{"formula": "Mn2RhSi", "sg": "F-43m", "xc": "r2SCAN", "mean Bader atomic volume of manganese [Å³]": 10.8, "mean Bader atomic volume of rhodium [Å³]": 17.1, "mean Bader atomic volume of silicon [Å³]": 13.9}
{"formula": "BaRhBi intermetallic", "sg": "C2/m", "xc": "r2SCAN+rVV10", "per-atom electron population of the occupied Bi(6p) states": 3.9, "bismuth 6p band centre (filled states only, Fermi level at zero) [eV]": -2.64}
{"formula": "Rb2CuFeSe4", "sg": "Fddd", "xc": "r2SCAN+rVV10", "modulus of the copper nuclear quadrupole coupling e²Qq/h [MHz]": 2.58, "highest pure quadrupole resonance frequency of copper [MHz]": 1.34, "Vzz at the Fe nucleus [×10²¹ V/m²]": -0.24, "EFG asymmetry parameter η at the Fe site": 0.24, "Vzz at the Se nucleus [×10²¹ V/m²]": -17.0, "EFG asymmetry parameter η at the Se site": 0.92}
{"formula": "Y₆In₅Al intermetallic", "sg": "Cmmm", "xc": "r2SCAN", "Re εr at 633 nm wavelength": -4.0, "imaginary part of the dielectric constant at a wavelength of 633 nm": 26}
{"formula": "Cs₃SbF₆", "sg": "R3", "xc": "r2SCAN", "NN Sb–F separation [Å]": 2.04, "NN Cs–F separation [Å]": 2.90}
{"formula": "Ba₈CuAu₂ intermetallic", "sg": "C2/m", "xc": "r2SCAN", "volume dependence of the magnetic moment, ∂ln m/∂ln V": -0.31, "bulk modulus [GPa]": 13.2}
{"formula": "MgNbIrCu", "sg": "F-43m", "xc": "r2SCAN", "remark": "metallic, and in good metals electrons carry most of the heat", "Pugh's ratio B/G": 3.81, "compressional wave velocity [km/s]": 4.84, "transverse elastic wave velocity vt [km/s]": 2.13, "Debye sound velocity vD [km/s]": 2.41, "Debye characteristic temperature [K]": 289, "κ_min [W/(m·K)]": 0.82}
{"formula": "Ag₄Al intermetallic", "sg": "I4/m", "xc": "r2SCAN", "Re εr at 633 nm wavelength": -15, "imaginary part of the dielectric constant at a wavelength of 633 nm": 3.5}